Calculated properties

crystal  case  theory  remark  core-level C 1s binding-energy shift (relative to C bonded to 2 H, C and S in gaseous EtSH, after adding the adsorbate-free surface's work function) [eV]  initial-state part of the C 1s shift (relative to C bonded to 2 H, C and S in gaseous EtSH, after adding the adsorbate-free surface's work function) [eV]  final-state (screening) part of the C 1s shift (relative to C bonded to 2 H, C and S in gaseous EtSH, after adding the adsorbate-free surface's work function) [eV]
bare (111)-oriented palladium surface  C atom (bonded to 2 H, C and S) of intact adsorbed EtSH, adsorption density 0.95 nm⁻²  r2SCAN ΔSCF on r2SCAN+rVV10 geometries  not checked against measurements  -1.28  1.52  -2.80